DFT results

* CuGa2PS6 (space group Cc): DFT (LDA) calculated band gap 1.1 eV
* Cu4TiS4 (space group I-42m): HSE06+D3 calculated band gap 2.4 eV
* monoclinic CuNaO<sub>2</sub> (space group C2/m): DFT-r2SCAN calculated band gap 0.9 eV
* orthorhombic AlSbO<sub>4</sub> (space group P2<sub>1</sub>2<sub>1</sub>2): DFT-HSE06 calculated band gap 4.0 eV
* monoclinic GeSiS<sub>3</sub> (space group P2<sub>1</sub>/c): DFT-HSE06 calculated band gap 2.9 eV
* YAl(BO3)2 (space group R-3): GW (G₀W₀@r2SCAN) calculated band gap 8.8 eV
* In<sub>2</sub>Pd<sub>2</sub>O<sub>7</sub> pyrochlore: r2SCAN+rVV10 calculated band gap 2.1 eV
* cubic Cs<sub>2</sub>IBr (space group Fm-3m), start: r²SCAN: GW (G₀W₀@r2SCAN) calculated band gap 6.8 eV
* hexagonal Be<sub>2</sub>Pt<sub>3</sub>La (space group P6/mmm): DFT-r2SCAN calculated band gap 0.0 eV
* monoclinic Ge<sub>3</sub>SiO<sub>8</sub> (space group P2<sub>1</sub>/c): DFT-HSE06 calculated band gap 4.3 eV
* rhombohedral FeCaO<sub>3</sub> (space group R-3c): r2SCAN+U calculated band gap 0.0 eV
* rhombohedral AuRbF<sub>6</sub> (space group R-3): DD-r2SCANH with spin-orbit coupling calculated band gap 7.3 eV